r²SCAN+rVV10 gives a gain peak (mostly the O-H stretch of weakly hydrogen-bonded OH bonded to two Al) in the infrared difference spectrum (after less before, reacting groups only, field normal to the surface, 20 cm-1 line width) of the step O-H* + SiCl4 → O-SiCl3* + HCl on (0001)-oriented α-Al$_2$O$_3$ with a hydroxylated surface (15.3 bridging OH sites/nm²) (slab model with a cell area of 1.4 nm²) (remark: such values missed their lab check in r2SCAN+rVV10; the product may have lower forms) a harmonic frequency of 3825 1/cm.
r²SCAN+rVV10 predicts that a free-standing HfO$_2$ slab (parent phase: non-polar orthorhombic Pbcn, orientation: (101), cation layers: 8) (H$_2$O adsorbed on both surfaces at 3 per 41 Å² each, indexed to lattice parameters 4.9, 5.7 and 5.2 Å) (remark: not checked against measurements) has a mean Bader charge of the cations in cation layer 1, counted inward from the surface and averaged over the two faces of 2.67 e, a mean Bader charge of the cations in cation layer 2, counted inward from the surface and averaged over the two faces of 2.68 e, a mean Bader charge of the cations in cation layer 3, counted inward from the surface and averaged over the two faces of 2.67 e and a mean Bader charge of the cations in cation layer 4, counted inward from the surface and averaged over the two faces of 2.67 e.